With r2SCAN on r2SCAN+rVV10 geometries, we obtain for a Cl atom (bonded to In; accepting an H bond from O; one of 3 alike) of intact adsorbed InCl3 on surface-hydroxylated (0001) α-Al₂O₃ (areal density of bridging OH = 15.3 nm⁻²) (surface coverage 0.73 nm⁻²) a Bader charge on Cl in the ground state of -0.63 e, a Bader charge on core-ionised Cl, counting the hole's positive charge of 0.09 e, an increase in the adsorbate's Bader electron population with the core hole (an overestimate of the charge transfer) of 0.16 and a CLS_max − CLS_min for Cl 2p3/2 over like atoms (initial state) of 0.14 eV.
Calculations on a Cl atom (bonded to Zr; Cl-Zr 2.34 Å; one of 2 alike) of intact adsorbed ZrCl4 on amorphous SiO₂ surface with Si-CH₃ species at an areal density of 4.1 nm⁻² (surface coverage 0.69 nm⁻²) with r2SCAN on r2SCAN+rVV10 geometries (remark: one small patch, and a learned potential made the glass; at best metastable, as a reacted form is lower) yield a Bader charge on Cl in the ground state of -0.59 e, a Bader charge on core-ionised Cl, counting the hole's positive charge of 0.10 e, an increase in the adsorbate's Bader electron population with the core hole (an overestimate of the charge transfer) of 0.09 and a CLS_max − CLS_min for Cl 2p3/2 over like atoms (initial state) of 0.12 eV.